DFT results

formula	system	method	remark	result
bond scission in adsorbed SiH₃I yielding SiH₂I* + H* on the Si/Ti-terminated (131) plane of the C54 polymorph of TiSi₂ (Miller indices for a < b < c)	-	harmonic transition-state theory on r2SCAN+rVV10//rev-vdW-DF2	the same calculation in rev-vdW-DF2 missed its lab check on barriers; it probably has a faster way to split	log10 of the forward rate coefficient in s⁻¹ at 200 °C 13.0; log10 of the forward rate coefficient in s⁻¹ at 300 °C 13.1; log10 of the forward rate coefficient in s⁻¹ at 400 °C 13.1; log10 kb (s⁻¹ per site, unit coverages) at 300 °C 8.9; common logarithm of the reaction probability per molecule striking the surface from the gas at 300 °C 0.0
transition state in the aqueous oxidation of the Ge-H bond of GeH(GeH3)(OH)-H (a cluster model of germanium) by H2O2	3 further explicit waters, etchant at 1 mol/L, one-step oxidation; at this point: Ge-O forms, H-O forms, Ge-H breaks, O-O breaks and 4 H transfers	ωB97M-V/SMD//B3LYP-D4	probably too high, as this functional overestimates saddles with a long O-O bond	Wiberg bond order (WBO) of the germanium–hydrogen bond to the leaving group 0.59; IAO atomic charge at the Ge centre 0.75 e; intrinsic atomic orbital (IAO) charge of the departing hydrogen 0.01 e; bond order (Wiberg) of the nascent Ge–O bond 0.11